{"formula": "wolfram (W)", "sg": "No. 229", "case": "surface step with line direction [11̄0] on the (110) plane, no reconstruction, monolayer-high", "xc": "r2SCAN+rVV10 on rescaled PBEsol geometries", "remark": "not checked against measurements; not resolved from the numerical error", "prefactor A of the repulsive energy per unit length A/w² between steps a distance w apart [meV Å]": -202}